Calculated properties

outward hopping of atomic O at the Pd(100) facet, 1.6 O atoms/nm², from the lowest-energy site at a depth of 2.15–4.3 Å to the lowest-energy site within 2.15 Å below the surface by BEEF-vdW on rescaled rev-vdW-DF2 geometries (remark: not checked against measurements; not the effective barrier, as the route passes a lower minimum that would trap the atom) => energy of the saddle point relative to the starting site, without zero-point energy 0.67 eV
outward S diffusion at CoSi2(111) (Si-terminated), 2.0 S atoms/nm², from the lowest-energy site at a depth of 2.58–5.16 Å to the lowest-energy site within 2.58 Å below the surface by BEEF-vdW on rescaled rev-vdW-DF2 geometries (remark: not checked against measurements; the thin clean slab is slightly more stable with its upper planes slid; metastable, as a structure with a displaced host atom lies over 1 eV lower; the saddle leads to a state with a displaced host atom; not the effective barrier, as the route passes a lower minimum that would trap the atom) => energy of the saddle point relative to the starting site, without zero-point energy 0.23 eV
O out-diffusion at the N-terminated ε-TaN(10-11) surface, O adlayer at 4.8 at./nm² (4 at./cell), only the most weakly held atom starting below the surface, from its energetically preferred site within a depth of 2.15 Å to its preferred surface site by rev-vdW-DF2 (remark: not checked against measurements; metastable, as a structure with another adatom moved lies lower; the saddle leads to a state with a displaced host atom; the saddle leads to a state with another adatom moved; not the effective barrier, as the route passes a lower minimum that would trap the atom) => energy of the saddle point relative to the starting site, without zero-point energy 1.73 eV
inward transport of atomic phosphorus at the silicon-terminated (112) facet of WSi2 in its tetragonal form, 1.2 × 10¹⁴ P atoms/cm², migration from the most favorable site no deeper than 2.15 Å to the most favorable one 2.15–4.3 Å deep by r2SCAN+rVV10 on rescaled rev-vdW-DF2 geometries (remark: not checked against measurements; a host atom moved far off its site; metastable, as a structure with a displaced host atom lies over 1 eV lower; the saddle leads to a state with a displaced host atom; not the effective barrier, as the route passes a lower minimum that would trap the atom) => energy of the saddle point relative to the starting site, without zero-point energy 2.08 eV
O out-diffusion at the ferromagnetic Ni(111) surface, θ_O = 4.2 nm⁻² (2 atoms/cell), least-bound atom, IS: lowest minimum at depth 2.15–4.3 Å, FS: lowest subsurface minimum at depth ≤ 2.15 Å, rest of the adlayer still adsorbed by RPBE on rescaled rev-vdW-DF2 geometries (remark: not checked against measurements; not the effective barrier, as the route passes a lower minimum that would trap the atom) => energy of the saddle point relative to the starting site, without zero-point energy 0.92 eV
outward hopping of atomic H at the Mo(110) facet, θ_H = 10.7 nm⁻² (6 atoms/cell), least-bound atom, IS: lowest minimum at depth 2.15–4.3 Å, FS: lowest subsurface minimum at depth ≤ 2.15 Å, rest of the adlayer still adsorbed by RPBE on rescaled rev-vdW-DF2 geometries (remark: not checked against measurements; not the effective barrier, as the route passes a lower minimum that would trap the atom) => energy of the saddle point relative to the starting site, without zero-point energy 0.32 eV
inward transport of atomic sulfur at the silicon-terminated (112) facet of MoSi2 in its tetragonal form, 1.2 × 10¹⁴ S atoms/cm², migration from the most favorable site no deeper than 2.15 Å to the most favorable one 2.15–4.3 Å deep by BEEF-vdW on rescaled rev-vdW-DF2 geometries (remark: not checked against measurements; metastable, as a structure with a displaced host atom lies over 1 eV lower; the saddle leads to a state with a displaced host atom; not the effective barrier, as the route passes a lower minimum that would trap the atom) => energy of the saddle point relative to the starting site, without zero-point energy 2.34 eV
F diffusion into the Si-terminated TaSi2(10-12) surface, adsorbed fluorine at 9.8 atoms per nm² (10 per cell), only the most loosely bound atom below the surface, moving from its most favorable site at most 2.15 Å deep to the most favorable one between 2.15 and 4.3 Å deep by rev-vdW-DF2 (remark: not checked against measurements; the layer reconstructs the surface, and other reconstructions may be lower; metastable, as a structure with a displaced host atom lies over 1 eV lower; the saddle leads to a state with a displaced host atom; not the effective barrier, as the route passes a lower minimum that would trap the atom) => energy of the saddle point relative to the starting site, without zero-point energy 1.06 eV
inward diffusion of S at the Si-terminated NbSi2(10-12) surface, 1.0 S atoms/nm², from its most stable site up to 2.15 Å deep to that 2.15 to 4.3 Å deep by r2SCAN+rVV10 on rescaled rev-vdW-DF2 geometries (remark: not checked against measurements; a host atom moved far off its site; metastable, as a structure with a displaced host atom lies over 1 eV lower; the saddle leads to a state with a displaced host atom; not the effective barrier, as the route passes a lower minimum that would trap the atom) => energy of the saddle point relative to the starting site, without zero-point energy 0.94 eV
outward hopping of N atoms at the RhAl(110) surface with Al/Rh termination, θ_N = 5.3 nm⁻² (4 atoms/cell), least-bound atom, IS: lowest minimum at depth 2.15–4.3 Å, FS: lowest subsurface minimum at depth ≤ 2.15 Å, rest of the adlayer still adsorbed by rev-vdW-DF2 (remark: not checked against measurements; not the effective barrier, as the route passes a lower minimum that would trap the atom) => energy of the saddle point relative to the starting site, without zero-point energy 0.83 eV
inward diffusion of B at the Al-terminated RuAl(100) surface, 1.4 B atoms/nm², from its most stable site up to 2.15 Å deep to that 2.15 to 4.3 Å deep by RPBE on rescaled rev-vdW-DF2 geometries (remark: not checked against measurements; metastable, as a structure with a displaced host atom lies lower; a lower minimum on the outer side makes the barrier from there higher; not the effective barrier, as the route passes a lower minimum that would trap the atom) => energy of the saddle point relative to the starting site, without zero-point energy 0.59 eV
outward hopping of atomic O at the Pt(111) facet, θ_O = 10.6 nm⁻² (5 atoms/cell), least-bound atom, IS: lowest minimum at depth 2.15–4.3 Å, FS: lowest subsurface minimum at depth ≤ 2.15 Å, rest of the adlayer still adsorbed by rev-vdW-DF2 (remark: not checked against measurements; the layer reconstructs the surface, and other reconstructions may be lower; a whole plane shifted sideways, so it may depend on the slab's size; metastable, as a structure with a displaced host atom lies lower; the saddle leads to a state with a displaced host atom; not the effective barrier, as the route passes a lower minimum that would trap the atom) => energy of the saddle point relative to the starting site, without zero-point energy 0.18 eV
outward hopping of O atoms at the TiSi(210) surface with Si/Ti termination, axes b < c < a, the most weakly bound atom of an adsorbed layer of 5.1 O atoms/nm² (5 per cell), with the others left on the surface, from its most stable site 2.15 to 4.3 Å deep to that up to 2.15 Å deep by BEEF-vdW on rescaled rev-vdW-DF2 geometries (remark: not checked against measurements; not the effective barrier, as the route passes a lower minimum that would trap the atom) => energy of the saddle point relative to the starting site, without zero-point energy 0.66 eV
F diffusion into the Co/Si-terminated CoSi(100) surface, adsorbed fluorine at 5.1 atoms per nm² (4 per cell), only the most loosely bound atom below the surface, moving from its most favorable site at most 2.15 Å deep to the most favorable one between 2.15 and 4.3 Å deep by r2SCAN+rVV10 on rescaled rev-vdW-DF2 geometries (remark: not checked against measurements; the slab may have a lower magnetic state; the saddle leads to a state with a displaced host atom; not the effective barrier, as the route passes a lower minimum that would trap the atom) => energy of the saddle point relative to the starting site, without zero-point energy 1.71 eV
outward S diffusion at ZrSi2(021) (Si-terminated), axes c < a < b, 1.6 S atoms/nm², from its most stable site 2.58 to 5.16 Å deep to that up to 2.58 Å deep by BEEF-vdW on rescaled rev-vdW-DF2 geometries (remark: not checked against measurements; metastable, as a structure with a displaced host atom lies over 1 eV lower; a lower route may have been missed; the saddle leads to a state with a displaced host atom; not the effective barrier, as the route passes a lower minimum that would trap the atom) => energy of the saddle point relative to the starting site, without zero-point energy 0.10 eV
out-diffusion of phosphorus at the stepped (211) surface of rhodium, 1.4 phosphorus atoms per square nanometre, from its most stable site 2.15 to 4.3 Å down to its most stable site on the surface by r2SCAN+rVV10 on rescaled rev-vdW-DF2 geometries (remark: not checked against measurements; the slab may have a lower magnetic state; a host atom moved far off its site; metastable, as a structure with a displaced host atom lies lower; a lower route may have been missed; not the effective barrier, as the route passes a lower minimum that would trap the atom) => energy of the saddle point relative to the starting site, without zero-point energy 0.75 eV